Relaxed structures from a DFT study of a neutral Sb atom on Si's site in clean Si(001)-2×1, with its top layer of Ge

They can include metastable forms and reference structures, such as a clean host or a free molecule. Learned potentials proposed many of the starting structures, and made any amorphous part.

A slab (Ge16H32SbSi207, net moment 1 μB), relaxed in r2SCAN+rVV10 with the first 64 atoms held:
256
Lattice="15.3748 0 0 0 15.3748 0 0 0 32.5" pbc="T T F"
H 1.133 1.922 6
H 2.711 1.922 6
H 4.977 1.922 6
H 6.554 1.922 6
H 8.82 1.922 6
H 10.398 1.922 6
H 12.664 1.922 6
H 14.242 1.922 6
H 1.133 5.766 6
H 2.711 5.766 6
H 4.977 5.766 6
H 6.554 5.766 6
H 8.82 5.766 6
H 10.398 5.766 6
H 12.664 5.766 6
H 14.242 5.766 6
H 1.133 9.609 6
H 2.711 9.609 6
H 4.977 9.609 6
H 6.554 9.609 6
H 8.82 9.609 6
H 10.398 9.609 6
H 12.664 9.609 6
H 14.242 9.609 6
H 1.133 13.453 6
H 2.711 13.453 6
H 4.977 13.453 6
H 6.554 13.453 6
H 8.82 13.453 6
H 10.398 13.453 6
H 12.664 13.453 6
H 14.242 13.453 6
Si 0 1.922 6.968
Si 3.844 1.922 6.968
Si 7.687 1.922 6.968
Si 11.531 1.922 6.968
Si 0 5.766 6.968
Si 3.844 5.766 6.968
Si 7.687 5.766 6.968
Si 11.531 5.766 6.968
Si 0 9.609 6.968
Si 3.844 9.609 6.968
Si 7.687 9.609 6.968
Si 11.531 9.609 6.968
Si 0 13.453 6.968
Si 3.844 13.453 6.968
Si 7.687 13.453 6.968
Si 11.531 13.453 6.968
Si 0 0 8.327
Si 3.844 0 8.327
Si 7.687 0 8.327
Si 11.531 0 8.327
Si 0 3.844 8.327
Si 3.844 3.844 8.327
Si 7.687 3.844 8.327
Si 11.531 3.844 8.327
Si 0 7.687 8.327
Si 3.844 7.687 8.327
Si 7.687 7.687 8.327
Si 11.531 7.687 8.327
Si 0 11.531 8.327
Si 3.844 11.531 8.327
Si 7.687 11.531 8.327
Si 11.531 11.531 8.327
Si 1.922 0 9.682
Si 5.766 0 9.687
Si 9.609 0 9.681
Si 13.453 0 9.687
Si 1.922 3.844 9.682
Si 5.765 3.844 9.687
Si 9.609 3.844 9.682
Si 13.453 3.844 9.687
Si 1.922 7.688 9.682
Si 5.766 7.687 9.687
Si 9.609 7.688 9.682
Si 13.453 7.688 9.687
Si 1.922 11.531 9.681
Si 5.766 11.531 9.687
Si 9.609 11.531 9.681
Si 13.453 11.531 9.687
Si 1.923 1.922 11.038
Si 5.766 1.922 11.048
Si 9.609 1.922 11.038
Si 13.453 1.922 11.048
Si 1.922 5.766 11.037
Si 5.766 5.766 11.048
Si 9.609 5.766 11.037
Si 13.452 5.766 11.048
Si 1.923 9.61 11.038
Si 5.766 9.609 11.048
Si 9.609 9.609 11.038
Si 13.453 9.609 11.048
Si 1.923 13.453 11.037
Si 5.766 13.453 11.047
Si 9.609 13.453 11.037
Si 13.452 13.453 11.047
Si 0.007 1.922 12.401
Si 3.839 1.922 12.402
Si 7.693 1.921 12.402
Si 11.525 1.922 12.402
Si 0.006 5.766 12.4
Si 3.838 5.766 12.401
Si 7.693 5.766 12.401
Si 11.524 5.766 12.401
Si 0.006 9.609 12.401
Si 3.839 9.61 12.402
Si 7.693 9.609 12.402
Si 11.524 9.61 12.402
Si 0.005 13.452 12.399
Si 3.839 13.453 12.402
Si 7.693 13.452 12.401
Si 11.524 13.453 12.401
Si 3.834 0 13.761
Si 7.694 -0.001 13.761
Si 11.518 0 13.76
Si 0.012 3.845 13.759
Si 3.838 3.844 13.76
Si 7.7 3.844 13.76
Si 11.524 3.844 13.761
Si 0.006 7.687 13.76
Si 3.831 7.688 13.761
Si 7.693 7.687 13.761
Si 11.517 7.688 13.76
Si 0.011 11.532 13.759
Si 3.839 11.532 13.762
Si 7.7 11.531 13.761
Si 11.523 11.532 13.761
Si 0.008 15.373 13.757
Si 9.604 -0.001 15.14
Si 1.925 3.844 15.138
Si 5.77 3.844 15.1
Si 9.612 3.844 15.14
Si 13.457 3.845 15.099
Si 1.918 7.688 15.138
Si 5.761 7.688 15.102
Si 9.604 7.688 15.14
Si 13.448 7.688 15.098
Si 1.925 11.533 15.136
Si 5.772 11.532 15.103
Si 9.611 11.531 15.141
Si 13.456 11.532 15.099
Si 1.92 15.371 15.136
Si 5.764 15.373 15.104
Si 13.451 15.373 15.095
Si 13.456 1.919 16.444
Si 13.448 9.61 16.449
Si 13.456 13.454 16.449
Si 1.92 1.919 16.5
Si 5.768 1.923 16.452
Si 9.61 1.922 16.506
Si 1.92 5.766 16.506
Si 5.765 5.765 16.451
Si 9.608 5.766 16.508
Si 13.45 5.768 16.45
Si 1.916 9.612 16.502
Si 5.765 9.61 16.454
Si 9.606 9.609 16.509
Si 1.928 13.452 16.507
Si 5.771 13.452 16.458
Si 9.609 13.453 16.51
Si 3.87 1.915 17.829
Si 7.661 1.925 17.842
Si 11.565 1.917 17.83
Si 15.347 1.918 17.832
Si 3.872 5.768 17.837
Si 7.657 5.766 17.84
Si 11.558 5.77 17.84
Si 15.343 5.765 17.837
Si 3.865 9.617 17.832
Si 7.656 9.612 17.844
Si 11.556 9.61 17.839
Si 15.341 9.611 17.835
Si 7.663 13.45 17.85
Si 15.351 13.45 17.834
Si 3.878 13.451 17.844
Si 11.562 13.454 17.836
Si 3.915 0.002 19.199
Si 7.669 0.004 19.203
Si 11.602 0 19.194
Si 3.862 3.837 19.184
Si 7.631 3.848 19.204
Si 11.565 3.839 19.184
Si 15.307 3.838 19.191
Si 3.892 7.697 19.187
Si 7.655 7.686 19.2
Si 11.587 7.691 19.204
Si 15.334 7.689 19.193
Si 3.875 11.529 19.206
Si 7.631 11.528 19.214
Si 11.558 11.535 19.194
Si 15.311 11.531 19.195
Si 15.355 15.37 19.192
Si 9.643 0.007 20.466
Si 1.895 3.839 20.457
Si 9.604 3.842 20.463
Si 1.929 7.693 20.456
Si 9.62 7.71 20.474
Si 1.898 11.529 20.464
Si 9.599 11.521 20.477
Si 1.95 15.372 20.461
Si 5.732 3.821 20.633
Si 13.428 3.839 20.639
Si 5.771 7.721 20.632
Si 13.429 11.529 20.638
Si 13.486 15.365 20.639
Si 5.797 0.004 20.65
Si 13.469 7.689 20.651
Si 5.746 11.523 20.661
Si 1.928 1.92 21.801
Si 9.632 1.929 21.813
Si 1.878 5.766 21.786
Si 9.679 5.771 21.774
Si 1.915 9.607 21.807
Si 9.593 9.612 21.837
Si 1.925 13.451 21.805
Si 9.618 13.456 21.799
Si 13.465 1.911 22.023
Si 5.614 5.773 21.959
Si 13.434 5.757 22.034
Si 13.437 9.616 22.036
Si 13.452 13.446 22.035
Si 5.768 13.456 22.039
Si 5.774 1.921 22.055
Si 5.779 9.61 22.075
Si 3.767 1.789 23.313
Si 11.487 1.758 23.312
Si 0.081 2.042 23.298
Si 7.789 2.026 23.31
Si 0.052 5.635 23.298
Si 3.692 5.901 23.304
Si 11.452 5.891 23.326
Si 3.759 9.474 23.309
Si 11.452 9.453 23.32
Si 0.063 9.739 23.299
Si 7.79 9.728 23.33
Si 0.076 13.319 23.302
Si 7.771 13.326 23.296
Si 3.769 13.577 23.307
Si 11.454 13.552 23.304
Sb 7.727 5.741 23.447
Ge 2.878 3.831 24.113
Ge 10.641 3.802 24.122
Ge 0.911 7.688 24.116
Ge 2.903 11.528 24.116
Ge 10.573 11.507 24.115
Ge 0.938 15.367 24.115
Ge 8.653 15.353 24.101
Ge 8.55 7.904 24.698
Ge 0.503 3.84 24.91
Ge 3.29 7.69 24.929
Ge 0.523 11.528 24.913
Ge 8.199 11.552 24.904
Ge 11.025 15.344 24.92
Ge 3.316 15.368 24.92
Ge 11.11 7.684 24.976
Ge 8.298 3.668 25.067

A slab (Ge16H32SbSi207, net moment 1 μB), relaxed in r2SCAN+rVV10 with the first 64 atoms held:
256
Lattice="15.3748 0 0 0 15.3748 0 0 0 32.5" pbc="T T F"
H 1.133 1.922 6
H 2.711 1.922 6
H 4.977 1.922 6
H 6.554 1.922 6
H 8.82 1.922 6
H 10.398 1.922 6
H 12.664 1.922 6
H 14.242 1.922 6
H 1.133 5.766 6
H 2.711 5.766 6
H 4.977 5.766 6
H 6.554 5.766 6
H 8.82 5.766 6
H 10.398 5.766 6
H 12.664 5.766 6
H 14.242 5.766 6
H 1.133 9.609 6
H 2.711 9.609 6
H 4.977 9.609 6
H 6.554 9.609 6
H 8.82 9.609 6
H 10.398 9.609 6
H 12.664 9.609 6
H 14.242 9.609 6
H 1.133 13.453 6
H 2.711 13.453 6
H 4.977 13.453 6
H 6.554 13.453 6
H 8.82 13.453 6
H 10.398 13.453 6
H 12.664 13.453 6
H 14.242 13.453 6
Si 0 1.922 6.968
Si 3.844 1.922 6.968
Si 7.687 1.922 6.968
Si 11.531 1.922 6.968
Si 0 5.766 6.968
Si 3.844 5.766 6.968
Si 7.687 5.766 6.968
Si 11.531 5.766 6.968
Si 0 9.609 6.968
Si 3.844 9.609 6.968
Si 7.687 9.609 6.968
Si 11.531 9.609 6.968
Si 0 13.453 6.968
Si 3.844 13.453 6.968
Si 7.687 13.453 6.968
Si 11.531 13.453 6.968
Si 0 0 8.327
Si 3.844 0 8.327
Si 7.687 0 8.327
Si 11.531 0 8.327
Si 0 3.844 8.327
Si 3.844 3.844 8.327
Si 7.687 3.844 8.327
Si 11.531 3.844 8.327
Si 0 7.687 8.327
Si 3.844 7.687 8.327
Si 7.687 7.687 8.327
Si 11.531 7.687 8.327
Si 0 11.531 8.327
Si 3.844 11.531 8.327
Si 7.687 11.531 8.327
Si 11.531 11.531 8.327
Si 1.922 0 9.681
Si 5.766 0 9.687
Si 9.609 0 9.681
Si 13.453 0 9.687
Si 1.922 3.844 9.681
Si 5.766 3.844 9.687
Si 9.609 3.844 9.682
Si 13.453 3.844 9.687
Si 1.922 7.687 9.682
Si 5.766 7.687 9.687
Si 9.609 7.687 9.682
Si 13.453 7.687 9.687
Si 1.922 11.531 9.681
Si 5.766 11.531 9.687
Si 9.609 11.531 9.681
Si 13.453 11.531 9.687
Si 1.922 1.922 11.038
Si 5.766 1.922 11.047
Si 9.609 1.922 11.038
Si 13.453 1.922 11.048
Si 1.922 5.765 11.037
Si 5.766 5.765 11.048
Si 9.609 5.765 11.038
Si 13.453 5.765 11.048
Si 1.922 9.61 11.037
Si 5.766 9.609 11.047
Si 9.609 9.609 11.038
Si 13.453 9.609 11.048
Si 1.922 13.453 11.037
Si 5.766 13.453 11.047
Si 9.609 13.453 11.037
Si 13.452 13.453 11.047
Si 0.006 1.921 12.402
Si 3.838 1.922 12.401
Si 7.693 1.921 12.401
Si 11.525 1.922 12.402
Si 0.006 5.765 12.402
Si 3.838 5.765 12.401
Si 7.694 5.765 12.401
Si 11.525 5.765 12.402
Si 0.007 9.609 12.401
Si 3.838 9.61 12.401
Si 7.693 9.609 12.402
Si 11.525 9.61 12.402
Si 0.006 13.452 12.399
Si 3.839 13.453 12.401
Si 7.694 13.453 12.401
Si 11.524 13.453 12.401
Si 3.833 0.001 13.76
Si 7.694 -0.001 13.761
Si 11.518 0 13.761
Si 0.012 3.843 13.761
Si 3.838 3.844 13.76
Si 7.701 3.843 13.76
Si 11.525 3.844 13.762
Si 0.006 7.687 13.76
Si 3.831 7.688 13.758
Si 7.694 7.687 13.76
Si 11.518 7.688 13.76
Si 0.012 11.532 13.759
Si 3.838 11.532 13.76
Si 7.7 11.531 13.76
Si 11.524 11.532 13.761
Si 0.007 15.372 13.759
Si 5.763 -0.001 15.101
Si 9.605 0 15.141
Si 13.45 -0.002 15.097
Si 1.926 3.843 15.139
Si 5.77 3.842 15.099
Si 9.613 3.843 15.14
Si 13.457 3.843 15.102
Si 1.919 7.688 15.138
Si 5.761 7.688 15.098
Si 9.605 7.687 15.14
Si 13.449 7.687 15.099
Si 1.925 11.534 15.137
Si 5.77 11.533 15.101
Si 9.612 11.532 15.141
Si 13.456 11.532 15.099
Si 1.92 15.373 15.137
Si 13.455 1.918 16.449
Si 5.765 5.765 16.447
Si 13.45 9.609 16.448
Si 1.92 1.919 16.503
Si 5.77 1.922 16.452
Si 9.612 1.921 16.509
Si 1.92 5.766 16.506
Si 9.612 5.765 16.507
Si 13.452 5.767 16.451
Si 1.917 9.612 16.501
Si 5.765 9.61 16.45
Si 9.608 9.609 16.507
Si 1.927 13.454 16.509
Si 5.769 13.453 16.454
Si 9.609 13.454 16.509
Si 13.455 13.454 16.451
Si 3.872 1.913 17.831
Si 7.662 1.921 17.843
Si 11.564 1.916 17.838
Si 15.347 1.921 17.837
Si 3.873 5.765 17.835
Si 7.657 5.765 17.833
Si 11.56 5.765 17.842
Si 15.345 5.764 17.838
Si 3.868 9.618 17.83
Si 7.657 9.611 17.84
Si 11.558 9.606 17.838
Si 15.342 9.612 17.834
Si 3.878 13.453 17.845
Si 7.66 13.455 17.844
Si 11.561 13.457 17.837
Si 15.351 13.457 17.836
Si 3.916 0.001 19.205
Si 7.674 0 19.208
Si 15.35 0.001 19.199
Si 3.858 3.835 19.186
Si 7.631 3.849 19.196
Si 11.567 3.838 19.193
Si 15.302 3.842 19.196
Si 3.89 7.696 19.184
Si 7.663 7.685 19.193
Si 11.588 7.688 19.204
Si 15.334 7.69 19.191
Si 3.875 11.529 19.204
Si 7.625 11.531 19.202
Si 11.562 11.532 19.19
Si 15.315 11.534 19.192
Si 11.598 15.373 19.203
Si 1.949 0 20.463
Si 9.641 0.011 20.482
Si 1.892 3.838 20.46
Si 9.596 3.828 20.459
Si 1.929 7.692 20.454
Si 9.622 7.685 20.478
Si 1.9 11.532 20.464
Si 9.593 11.537 20.458
Si 13.482 0.008 20.65
Si 5.736 3.816 20.625
Si 5.778 7.717 20.62
Si 13.434 11.539 20.636
Si 5.802 0.002 20.653
Si 13.431 3.84 20.655
Si 13.47 7.68 20.652
Si 5.748 11.531 20.658
Si 1.923 1.92 21.809
Si 9.676 1.933 21.82
Si 9.744 5.745 21.776
Si 1.882 5.768 21.787
Si 1.921 9.607 21.801
Si 9.623 9.618 21.803
Si 9.622 13.45 21.809
Si 1.928 13.454 21.805
Si 5.602 5.771 21.944
Si 13.463 9.618 22.02
Si 13.459 13.455 22.032
Si 5.771 1.924 22.056
Si 13.426 1.919 22.052
Si 13.419 5.765 22.053
Si 5.768 9.605 22.058
Si 5.776 13.456 22.051
Si 3.766 1.79 23.317
Si 7.805 1.946 23.287
Si 11.447 1.953 23.346
Si 0.064 2.05 23.296
Si 0.051 5.634 23.296
Si 3.693 5.898 23.307
Si 3.758 9.477 23.311
Si 11.475 9.511 23.297
Si 0.076 9.741 23.302
Si 7.783 9.798 23.31
Si 0.081 13.328 23.302
Si 7.78 13.312 23.312
Si 3.771 13.584 23.309
Si 11.47 13.599 23.312
Sb 7.733 5.67 23.429
Si 11.452 5.725 23.366
Ge 0.932 0.007 24.116
Ge 2.874 3.829 24.121
Ge 0.917 7.683 24.113
Ge 2.905 11.534 24.117
Ge 10.609 11.557 24.127
Ge 8.715 15.314 24.12
Ge 8.844 7.898 24.233
Ge 8.754 3.609 24.771
Ge 11.075 0.055 24.876
Ge 0.495 3.842 24.912
Ge 11.309 3.828 24.91
Ge 3.297 7.69 24.929
Ge 11.204 7.661 24.883
Ge 0.527 11.534 24.914
Ge 8.222 11.556 24.941
Ge 3.313 15.371 24.924

A slab (Ge16H32SbSi207, net moment 1 μB), relaxed in r2SCAN+rVV10 with the first 64 atoms held:
256
Lattice="15.3748 0 0 0 15.3748 0 0 0 32.5" pbc="T T F"
H 1.133 1.922 6
H 2.711 1.922 6
H 4.977 1.922 6
H 6.554 1.922 6
H 8.82 1.922 6
H 10.398 1.922 6
H 12.664 1.922 6
H 14.242 1.922 6
H 1.133 5.766 6
H 2.711 5.766 6
H 4.977 5.766 6
H 6.554 5.766 6
H 8.82 5.766 6
H 10.398 5.766 6
H 12.664 5.766 6
H 14.242 5.766 6
H 1.133 9.609 6
H 2.711 9.609 6
H 4.977 9.609 6
H 6.554 9.609 6
H 8.82 9.609 6
H 10.398 9.609 6
H 12.664 9.609 6
H 14.242 9.609 6
H 1.133 13.453 6
H 2.711 13.453 6
H 4.977 13.453 6
H 6.554 13.453 6
H 8.82 13.453 6
H 10.398 13.453 6
H 12.664 13.453 6
H 14.242 13.453 6
Si 0 1.922 6.968
Si 3.844 1.922 6.968
Si 7.687 1.922 6.968
Si 11.531 1.922 6.968
Si 0 5.766 6.968
Si 3.844 5.766 6.968
Si 7.687 5.766 6.968
Si 11.531 5.766 6.968
Si 0 9.609 6.968
Si 3.844 9.609 6.968
Si 7.687 9.609 6.968
Si 11.531 9.609 6.968
Si 0 13.453 6.968
Si 3.844 13.453 6.968
Si 7.687 13.453 6.968
Si 11.531 13.453 6.968
Si 0 0 8.327
Si 3.844 0 8.327
Si 7.687 0 8.327
Si 11.531 0 8.327
Si 0 3.844 8.327
Si 3.844 3.844 8.327
Si 7.687 3.844 8.327
Si 11.531 3.844 8.327
Si 0 7.687 8.327
Si 3.844 7.687 8.327
Si 7.687 7.687 8.327
Si 11.531 7.687 8.327
Si 0 11.531 8.327
Si 3.844 11.531 8.327
Si 7.687 11.531 8.327
Si 11.531 11.531 8.327
Si 1.922 0 9.681
Si 5.766 0 9.687
Si 9.609 0 9.681
Si 13.453 0 9.687
Si 1.922 3.844 9.681
Si 5.765 3.844 9.687
Si 9.609 3.844 9.682
Si 13.453 3.844 9.687
Si 1.922 7.688 9.682
Si 5.766 7.687 9.687
Si 9.609 7.688 9.682
Si 13.453 7.688 9.687
Si 1.922 11.531 9.681
Si 5.765 11.531 9.687
Si 9.609 11.531 9.681
Si 13.453 11.531 9.687
Si 1.922 1.922 11.037
Si 5.766 1.922 11.048
Si 9.609 1.922 11.038
Si 13.453 1.922 11.048
Si 1.922 5.766 11.037
Si 5.766 5.766 11.048
Si 9.609 5.766 11.037
Si 13.452 5.766 11.048
Si 1.923 9.61 11.038
Si 5.766 9.609 11.048
Si 9.609 9.609 11.038
Si 13.453 9.609 11.048
Si 1.922 13.453 11.037
Si 5.766 13.453 11.048
Si 9.609 13.453 11.037
Si 13.452 13.453 11.047
Si 0.007 1.921 12.401
Si 3.838 1.922 12.401
Si 7.693 1.921 12.402
Si 11.525 1.922 12.402
Si 0.006 5.766 12.4
Si 3.838 5.766 12.402
Si 7.693 5.766 12.402
Si 11.524 5.766 12.401
Si 0.006 9.609 12.401
Si 3.839 9.61 12.402
Si 7.693 9.609 12.402
Si 11.525 9.61 12.402
Si 0.005 13.453 12.399
Si 3.838 13.453 12.402
Si 7.693 13.452 12.401
Si 11.524 13.453 12.401
Si 3.833 0 13.76
Si 7.694 -0.001 13.761
Si 11.517 0 13.76
Si 0.013 3.844 13.758
Si 3.838 3.844 13.761
Si 7.7 3.843 13.76
Si 11.524 3.844 13.761
Si 0.006 7.687 13.759
Si 3.832 7.688 13.761
Si 7.693 7.687 13.761
Si 11.517 7.688 13.76
Si 0.012 11.532 13.759
Si 3.839 11.531 13.762
Si 7.7 11.531 13.761
Si 11.523 11.532 13.761
Si 0.007 15.373 13.759
Si 9.605 -0.001 15.141
Si 13.45 -0.001 15.097
Si 1.925 3.844 15.138
Si 5.77 3.844 15.1
Si 9.612 3.844 15.14
Si 13.458 3.844 15.098
Si 1.918 7.688 15.138
Si 5.762 7.688 15.102
Si 9.605 7.688 15.14
Si 13.448 7.689 15.097
Si 1.925 11.533 15.137
Si 5.771 11.531 15.103
Si 9.611 11.531 15.141
Si 13.456 11.533 15.098
Si 1.919 15.372 15.137
Si 5.763 15.373 15.102
Si 13.453 1.92 16.447
Si 13.453 5.767 16.447
Si 13.449 9.611 16.448
Si 1.919 1.919 16.501
Si 5.767 1.922 16.451
Si 9.609 1.922 16.507
Si 1.922 5.766 16.506
Si 5.766 5.765 16.451
Si 9.608 5.766 16.507
Si 1.918 9.612 16.503
Si 5.766 9.61 16.455
Si 9.605 9.609 16.509
Si 1.928 13.452 16.507
Si 5.769 13.452 16.455
Si 9.609 13.453 16.51
Si 13.455 13.454 16.45
Si 3.869 1.914 17.83
Si 7.659 1.923 17.841
Si 11.563 1.919 17.835
Si 15.344 1.919 17.834
Si 3.873 5.767 17.838
Si 7.658 5.767 17.841
Si 11.561 5.768 17.835
Si 15.345 5.766 17.836
Si 3.867 9.615 17.833
Si 7.657 9.61 17.846
Si 11.557 9.613 17.837
Si 15.341 9.612 17.834
Si 3.878 13.448 17.844
Si 7.661 13.45 17.846
Si 11.562 13.453 17.838
Si 15.351 13.453 17.833
Si 3.914 -0.001 19.199
Si 7.665 0.002 19.2
Si 11.599 0 19.197
Si 3.863 3.836 19.185
Si 7.626 3.846 19.201
Si 11.559 3.843 19.188
Si 15.307 3.841 19.191
Si 3.9 7.696 19.19
Si 7.659 7.684 19.205
Si 11.59 7.69 19.194
Si 15.342 7.69 19.192
Si 3.88 11.526 19.207
Si 7.627 11.53 19.21
Si 11.553 11.535 19.198
Si 15.314 11.533 19.193
Si 15.353 15.372 19.194
Si 9.637 0.004 20.466
Si 1.895 3.838 20.456
Si 9.595 3.843 20.464
Si 1.936 7.693 20.457
Si 9.634 7.708 20.471
Si 1.902 11.529 20.462
Si 9.591 11.521 20.477
Si 1.949 15.372 20.462
Si 5.795 -0.001 20.65
Si 5.732 3.821 20.634
Si 13.426 3.841 20.64
Si 5.775 7.719 20.641
Si 13.469 7.691 20.642
Si 13.431 11.538 20.634
Si 13.483 15.369 20.642
Si 5.75 11.514 20.665
Si 1.926 1.92 21.802
Si 9.624 1.928 21.808
Si 1.885 5.765 21.786
Si 9.65 5.772 21.777
Si 1.929 9.608 21.807
Si 9.574 9.61 21.83
Si 1.925 13.45 21.804
Si 9.61 13.456 21.805
Si 13.462 1.917 22.028
Si 5.637 5.766 21.969
Si 13.454 5.767 22.029
Si 13.469 9.618 22.022
Si 5.769 13.45 22.039
Si 13.451 13.449 22.04
Si 5.772 1.917 22.05
Si 5.812 9.608 22.088
Si 3.768 1.786 23.311
Si 11.476 1.765 23.305
Si 0.08 2.046 23.301
Si 7.784 2.018 23.306
Si 0.064 5.637 23.304
Si 11.457 5.82 23.304
Si 3.703 5.896 23.299
Si 3.779 9.473 23.304
Si 11.47 9.563 23.278
Si 0.081 9.743 23.304
Si 0.078 13.321 23.302
Si 7.764 13.307 23.31
Si 3.769 13.574 23.304
Si 11.45 13.574 23.306
Si 7.816 9.607 23.368
Sb 7.729 5.803 23.481
Ge 2.884 3.83 24.113
Ge 0.929 7.69 24.117
Ge 2.911 11.521 24.116
Ge 10.539 11.557 24.14
Ge 8.643 15.342 24.101
Ge 0.939 15.37 24.115
Ge 10.599 3.778 24.155
Ge 10.683 7.715 24.565
Ge 0.508 3.84 24.915
Ge 3.307 7.688 24.922
Ge 0.531 11.532 24.917
Ge 8.17 11.503 24.893
Ge 3.316 15.365 24.918
Ge 11.017 15.36 24.919
Ge 8.249 3.679 25.059
Ge 8.165 7.898 25.105
